{"formula": "GaAl7N8", "sg": "Cm", "case": "interstitial Ru, an ordered alloy", "xc": "HSE06", "remark": "a lower state may be missing; this method missed its lab check on levels", "luminescence band width at room temperature for capture of a hole by the defect with charge +1 [eV]": 0.72}
{"formula": "wurtzite Al0.67Sc0.33N alloyed with B at 16.7% of the cation sites", "case": "(0001)-oriented film at -1% epitaxial strain, biaxial, one Al24Sc16B8N48 special quasirandom structure, uniform switching through the hexagonal layered (h-BN-type) phase", "xc": "HSE06 on r²SCAN+rVV10 geometries", "calculated VBM–CBM gap (at the transition state) [eV]": 2.33}
{"formula": "SiClOCH(CH2N(CH3)2)(CH3)* → SiCl* + dmap* on the Ni/Si-terminated NiSi(111) surface", "case": "dmap: 1-dimethylamino-2-propoxide", "xc": "harmonic transition-state theory on RPBE//rev-vdW-DF2", "remark": "the saddle has no imaginary mode on a rigid slab; the barrier may be too low, as DFT didn't follow the whole path", "base-10 logarithm of the forward reaction rate constant in s⁻¹ at 200 °C": 8.6, "base-10 logarithm of the forward reaction rate constant in s⁻¹ at 300 °C": 9.3, "base-10 logarithm of the forward reaction rate constant in s⁻¹ at 400 °C": 9.8, "base-10 logarithm of the per-site reverse rate constant in s⁻¹ at 300 °C and unit coverages": 3.6}
{"formula": "beta-Si3N4", "sg": "P63/m", "case": "Os on Si's site, net spin 1 μB at charge -3 and 2 μB at charge -4", "xc": "DD-r²SCAN", "remark": "one charge is never the lowest (negative U); the spin is unsure; an unsure charge correction; such values missed their lab check", "luminescence band width at 0 K for capture of a hole by the defect with charge -4 [eV]": 0.53}
{"formula": "substitutional silicon on the carbon site in the vicinity of the polar-face 4H-SiC/SiO2 interface", "case": "SiO2 on C-face 4H-SiC(000-1), interface 2, 0.4 Å deep in the 4H-SiC, site with 4 Si neighbours", "xc": "HISS", "remark": "one site in one model; shallow levels aren't counted", "q(EF = E_VBM), 4H-SiC [e]": 1, "stable charge state at the CBM of 4H-SiC [e]": 0.00}
{"formula": "gas-phase ion-pair formation e⁻ + AlH2Et → AlHEt⁺ + H⁻ + e⁻", "xc": "PBE0-D3(BJ)//ωB97X-D3(BJ)", "remark": "not checked against measurements", "0 K thermochemical threshold energy [eV]": 9.38}
{"formula": "a-Al2O3 with an OH site density of 7.2 sites/nm²", "case": "reaction O-H* + MoF6 → O-MoF5* + HF at a full inhibitor layer of acetic acid (bound by AcOH + OH* → C2H3O2* + H2O; 5.4 per nm²), less one molecule per cell,, at a gas pressure of 10 Pa, in a 1.11 nm² simulation cell", "xc": "transition-state theory on HSE06-D3(BJ)//r²SCAN+rVV10", "remark": "not checked against measurements; one patch of a glass that a learned potential made; the reference layer relaxed to a lower form; the slab has a lower form; with estimated vibrations", "log₁₀ of the net reaction rate per surface site (s⁻¹) at 250 °C, side reactions ignored": -15.0, "log₁₀ of the net reaction rate per surface site (s⁻¹) at 400 °C, side reactions ignored": -11.9, "log₁₀ of the net reaction rate per surface site (s⁻¹) at 550 °C, side reactions ignored": -9.9}
{"formula": "one Hf atom on free-standing monolayer 1H-MoS2 with two neighbouring S vacancies in the upper face", "case": "where it lands from above", "xc": "r²SCAN+rVV10", "Bader charge of Hf [e]": 1.37, "Hirshfeld atomic spin moment, Hf [μB]": 0.00, "net spin magnetization [μB]": 0, "nearest-neighbor Hf–Mo distance [Å]": 2.67, "nearest-neighbor Hf–S distance [Å]": 2.74}
{"formula": "the gas-phase reaction Zr(NMe2)2(OH)2 → Zr(NMe2)(OH)2 + NMe2", "xc": "a collision-limit estimate on PBE0-D3(BJ)", "remark": "not checked against measurements", "upper limit of log10 k∞ (k∞ in s⁻¹) at 200 °C": -18.7, "upper limit of log10 k∞ (k∞ in s⁻¹) at 300 °C": -12.2, "upper limit of log10 k∞ (k∞ in s⁻¹) at 400 °C": -7.7}
{"formula": "bare (110) face of RuAl", "case": "S atom (bonded to 2 Ru and Al of the surface) of reacted H2S (split into S (on Al and Ru) and 2 × H (on Ru)), areal coverage of 1.00 per square nanometer", "xc": "RPBE ΔSCF on r²SCAN+rVV10 geometries", "remark": "its lab check passed, but had no case like this; other products may be lower", "S 2p3/2 core-level binding energy relative to EF (calibrated against one experimental peak) [eV]": 161.21}
{"formula": "sp²-hybridized amorphous BN", "case": "one Xe atom", "xc": "r²SCAN on r²SCAN+rVV10 geometries", "remark": "not checked against measurements; the glass is a bond-switching model", "energy barrier for permeation from the gas phase to the highest saddle point on the most favourable path through the glass, median across 5 simulation cells [eV]": 5.23, "diffusion energy barrier ΔE_diff (top of the easiest pathway through the glass, with the lowest-energy site as zero), median value for 5 cells [eV]": 4.89}
{"formula": "the product complex of the gas-phase silylation MoOF4 + SiH4 → MoO(SiH3)F3 + HF", "case": "singlet", "xc": "ωB97X-D3(BJ)", "molar entropy at 298 K and 1 bar referenced to the isolated reactants [J/(mol K)]": -103.5, "sum of Hirshfeld atomic charges Σq over the fragment from reactant 1 [e]": -0.23}
{"formula": "a 2-atom Rh cluster on α-cristobalite SiO2(101) with 4.9 single silanols per nm²", "case": "lowest form found, unreacted with the surface", "xc": "r²SCAN+rVV10", "remark": "this method missed its lab check; rests on an intact structure that is metastable against reacting with the surface", "E_form per atom (vs. bulk metal) [eV]": 3.86, "Eb = (E_slab + n E_atom − E_cluster/slab)/n [eV]": 1.93}
{"formula": "Si–Si bond cleavage in the SiGeSn cluster model Si(SiH3)(SnH3)(OH)-SiH3 by OH⁻ in aqueous solution", "case": "microsolvated by 3 extra waters, 1 mol/L etchant, associative route", "xc": "ωB97M-V/C-PCM//B3LYP-D4", "remark": "this method missed its lab check; the change with temperature is unreliable", "log10 k (Eyring, per bond, k in s⁻¹, 80 °C, 1 M etchant)": 5.1}
{"formula": "amorphous oxide of Ga and Zn in the atomic ratio 1:2", "case": "O atom (bonded to 1 Ga and 2 Zn; to 1 Ga and 3 Zn without the defect; 3.48 Å from the defect) at interstitial H (charge -1; as a hydroxyl; nearest metals Ga at 2.3 Å, Zn at 2.3 Å, Zn at 2.4 Å, Zn at 2.6 Å and Zn at 2.7 Å)", "xc": "HSE06 on r²SCAN geometries", "remark": "such values missed their lab check; a learned potential made the glass; metals trap two of the electrons, and in HSE06 such forms are almost never as stable as charge +1; includes a lasting rearrangement of the glass", "¹⁷O C_Q [MHz]": 5.04}
{"formula": "amorphous oxide of Ga and Zn in the atomic ratio 1:5", "case": "Ga atom (neighbours O at 1.84, 1.90, 1.93, 1.93 and 2.18 Å; nearest metal Ga at 2.86 Å; 3.8 Å from the defect) at an O vacancy (charge +1; the missing O was bonded to 1 Ga and 3 Zn; nearest metals Ga at 1.7 Å, Zn at 1.9 Å, Zn at 2.5 Å, Zn at 2.7 Å and Ga at 3.2 Å)", "xc": "HSE06 on r²SCAN geometries", "remark": "a learned potential made the glass; this form is never the stable one in HSE06", "local s spin magnetization inside the PAW sphere [electrons]": 0.001, "on-site p spin magnetisation within the PAW radius [electrons]": 0.003, "d component of the site-projected spin magnetisation (PAW sphere) [electrons]": 0.001}
{"formula": "Cu_3/1T-HfS2 (monolayer)", "case": "lowest-energy 3D or upright configuration", "xc": "r²SCAN+rVV10", "shortest Cu-Cu bond length in the cluster [Å]": 2.32, "shortest interatomic distance to S in the surface [Å]": 2.22, "Σq_Bader over the cluster atoms [e]": 0.68, "cluster net spin magnetic moment from Hirshfeld analysis [μB]": 0.0, "E_adh (vs. isolated cluster at its as-adsorbed geometry, positive if bound) [eV]": 3.87}
{"formula": "amorphous In-Ga-Zn oxide (In:Ga:Zn = 10:1:1)", "case": "In atom (bonded to 4 O at 2.01 to 2.10 Å), defect-free, quenched sample 4", "xc": "HSE06 on r²SCAN geometries", "remark": "such values missed their lab check, which had only other elements; a learned potential made the glass", "nuclear quadrupole interaction constant C_Q(¹¹⁵In) [MHz]": 349}
{"formula": "Si(001)-(2×1):H at an in-plane strain of −3.0%", "case": "reaction H* + H* → H2(g) (recombinative desorption) at the two atoms of one dimer (Si-H and Si-H), in-plane supercell area 2.22 nm²", "xc": "rev-vdW-DF2//r²SCAN+rVV10", "remark": "not checked against measurements", "reaction energy ΔEr to the isolated products [eV]": 1.94, "reaction energy to the adsorbed products, before desorption [eV]": 1.87, "E_des (product) [eV]": 0.07}
{"formula": "adsorbate-free Cu(111)", "case": "surface Cu atom (bonded to 9 Cu, and to C of the adsorbate; 0.2 Å above the adsorbate-free surface's top heavy atom; one of 2 alike) beside the adsorbed product of the step Mo(CO)6 → Mo(CO)5* + CO*, areal coverage of 1.14 per square nanometer", "xc": "r²SCAN+rVV10", "remark": "the product may have lower forms", "shortest Cu-Cu bond distance [Å]": 2.49, "maximum bond distance r_max(Cu–Cu) [Å]": 2.61, "distance from surface Cu to the bonded C atom of the adsorbate [Å]": 2.45}
{"formula": "one nitrogen atom incorporated on the nickel sublattice of NiAl at 2.1 Å below the Al/Ni-terminated (110) face", "case": "nitrogen relaxes away from the ideal site", "xc": "rev-vdW-DF2", "remark": "metastable, as the impurity lies lower away from the site", "signed vertical distance of N above the clean slab's top atoms [Å]": -2.14, "off-center displacement of N [Å]": 1.23, "N–Ni nearest-neighbour distance [Å]": 1.95, "N–Al nearest-neighbour distance [Å]": 1.95, "Bader charge on N [e]": -2.12, "maximum relaxation distance of any host atom [Å]": 0.29}
{"formula": "thermal ALD of CuAl2 on Al-terminated θ-CuAl2(001) from [Cu(iPr-amd)]2, then AlH3(N(CH3)3)", "case": "doses: 10 Pa for 2 s then 100 Pa for 10 s, with 5 s purges, iPr-amd: N,N'-diisopropylacetamidinate", "xc": "a mean-field microkinetic model on r²SCAN+rVV10//rev-vdW-DF2 (worse than guessing on published processes)", "remark": "this model missed its lab check; the precursor already loosens a ligand as it lands; the model has no sink for the precursor's carbon, so any that stays limits growth; saturation is unsure, as dense layers rebuild the surface; no growth of CuAl2, with solid AlN favoured; that may be false, as this functional puts deposition too far uphill; the co-reactant alone keeps depositing its own metal; not yet steady; a gap in growth may be false, as a full layer can jam in the model", "net Al growth per cycle at 200 °C [atoms/nm²]": 0.00, "net Cu growth per cycle at 200 °C [atoms/nm²]": 0.00, "net Al growth per cycle at 400 °C [atoms/nm²]": 0.00, "net Cu growth per cycle at 400 °C [atoms/nm²]": 0.0087}
{"formula": "gas-phase electron-impact dissociative ionization e + RuO2I2 → RuO2I⁺ + I + 2e", "xc": "PBE0-D3(BJ)//ωB97X-D3(BJ)", "remark": "not checked against measurements; includes a large, rough spin-orbit shift; a ground state's spin is unsure", "0 K thermochemical threshold energy [eV]": 11.34}
{"formula": "T-phase (P42/nmc) Hf0.5Zr0.5O2 (101) film with 8 layers of metal ions and vacuum on both sides", "case": "indexed on a 3.6 × 3.6 × 5.2 Å cell, Hf and Zr in alternate planes, in-plane lattice relaxed, with areas as cut, bare", "xc": "LDA on r²SCAN+rVV10 geometries", "remark": "not checked against measurements", "specific surface energy (mean of both faces) [J m⁻²]": 1.24, "energy above the bulk monoclinic (P21/c) polymorph [meV per cation]": 303.4, "energy of the parent bulk crystal relative to the bulk monoclinic (P21/c) phase [meV per cation]": 84.7, "magnitude of the vacuum-level offset between the two faces [eV]": 0.23}